When antifluorite Na2Se [Fm-3m] (-1% biaxial strain in the (110) plane) is calculated with PBEsol (remark: doubtful), the hole effective mass (harmonic mean over directions) is 0.758 m_0. When BaSnF₄ [P4/nmm] (uniaxial strain ∥ [110]: +1%) is calculated with PET-OMat-S+D3(BJ) (machine-learned potential), the average volume per atom is 17.5 Å³/atom. When GeBiGaTe4 [I-4m2] is calculated with PET-OMAD-S (machine-learned potential) (remark: without LO-TO splitting), the highest-frequency Γ mode without LO–TO splitting is 149 1/cm. When Cs₂SnI₆ double perovskite (uniaxial strain ∥ [111]: +1%) is calculated with WC (remark: without LO-TO splitting), the highest-frequency Γ mode without LO–TO splitting is 164 1/cm.